| formula | symmetry | method | real part of the dielectric function at 633 nm | ε$_{2}$ at 633 nm |
|---|---|---|---|---|
| Cu$_{2}$Si | P$\bar{6}$2m, no. 189 | r²SCAN | -3.8 | 21 |
| AuGa$_{2}$Se$_{4}$ | P$\bar{4}$2m, no. 111 | r²SCAN+rVV10 | 5.5 | 2.8 |
| Li$_{3}$Rh$_{2}$Ga$_{3}$ | R3m, no. 160 | r²SCAN | -8.0 | 9.6 |
| HfZrRhZn | P4mm, no. 99 | r²SCAN | -0.74 | 22 |
| NbNiRhPt | I$\bar{4}$m2, no. 119 | r²SCAN | 16 | 30 |
| ordered CaIn$_{0.25}$Ga$_{0.75}$ | Pmm2, no. 25 | r²SCAN | -5.8 | 17 |
| Ni$_{5}$AgZn$_{6}$ | Cmmm, no. 65 | r²SCAN | -7.0 | 13 |
| WO$_{2}$ | P4$_{2}$/mnm, no. 136 | r²SCAN+U | 4.1 | 3.8 |
| LuNiGe3 | Cmmm | r²SCAN | 2.2 | 22 |
| CaAuZn3 | Cmcm | r²SCAN | -21 | 15 |
| CaSc3Se4 | P4/mmm | r²SCAN | -1.6 | 1.7 |
| LaNbRuGe$_{2}$ | I$\bar{4}$m2, no. 119 | r²SCAN | 4.2 | 20 |